Lu2ZrO5, (001) film, about 11 Å thick (on the ordered crystal's own axes), with Y for the outermost Lu by DFT-PBEsol → ionization potential (IP) 4.36 eV
Hf2ZrN(100) slab (space group Cmmm), slab thickness = 9.6 Å by r2SCAN+SOC → work function Φ 4.13 eV
Ca3STe2 (space group P63/mmc), (10-10) surface, 11.0 Å film by optPBE-vdW (remark: doubtful: the cells may differ in a second way, such as a distortion that only some of them made, so their differences needn't come from the stated change) → ionization potential (IP) 4.28 eV
Co6LiZnGa4 (space group I4/mmm) by SevenNet-0 (machine-learned potential) → shear modulus (VRH average) 47.68 GPa, Young's modulus (Voigt–Reuss–Hill average) 130.2 GPa, highest Γ-point phonon frequency of the simulation cell 480.7 cm-1, Poisson's ratio (Voigt–Reuss–Hill average) 0.365, longitudinal sound velocity vl (polycrystalline) 5.221 km s⁻¹, speed of sound (shear waves, polycrystal) 2.406 km s⁻¹